Computed values

| compound | space group | case | theory | remark | relative energy E_rel (reference: Cmcm structure) [meV/atom] |
|---|---|---|---|---|---|
| CuO2 | P42/mnm | - | GGA-PBEsol | doubtful: it includes the strain energy of another functional's geometry | -40.15 |
| zinc-blende SnTe | - | - | GGA-PBE | doubtful: it includes the strain energy of another functional's geometry | 234.0 |
| alpha-cristobalite O2Si | - | - | Tersoff (force field) | - | -80.14 |
| Ag2S | Cmcm | initial structure: P21/c | MACE-MPA-0+D3(BJ) (machine-learned potential) | - | 0.00 |
| IIn | P63/mmc | - | GGA-PBE | - | 47.26 |
| H4Zr | C2/c | - | LDA | - | 1039 |
| CsCl-type PbSe | - | - | LAK | doubtful: it includes the strain energy of another functional's geometry | 265.3 |
| GeS | P63mc | - | TPSS | doubtful: it includes the strain energy of another functional's geometry | 165.0 |
| AuO2 | P42/mnm | - | r²SCAN+rVV10 | doubtful: it includes the strain energy of another functional's geometry | -155.7 |
| MgTi2O5 | Pmmn | - | SevenNet-l3i5 (machine-learned potential) | - | 138.6 |
| SrPbO3 | I4/mcm | - | SevenNet-0 (machine-learned potential) | - | 29.60 |
| FeO3Ti | R3c | - | GGA-PBEsol | doubtful: it includes the strain energy of another functional's geometry | -96.99 |